formula & space group & method & formation energy [eV/atom] \\
\hline
Y4In2O9 & Cm & DFT-PBEsol & -2.95 \\
TaAgSeS₂ & Cmcm & DFT-PBEsol & -0.65 \\
Ba3Sc4O9 & R-3m & MACE-MPA-0+D3(BJ) (machine-learned potential) & -3.45 \\
MnPd4Ni4 & I4/mmm & MACE-MPA-0 (machine-learned potential) & -0.05 \\